DFT results

Crystal	Symmetry	System	Theory	Remark	top zone-centre optical mode [cm^-1]
BaSrAu2	P4/mmm	-	HSE06	without LO-TO splitting	118
AgAlSiS<sub>4</sub>	I-4	-	N12	without LO-TO splitting	532
NiIn2	Fm-3m	-	r2SCAN	without LO-TO splitting	178
YPdP	P63/mmc	+3% biaxial strain in the (0001) plane, other dimensions held	r2SCAN	without LO-TO splitting	255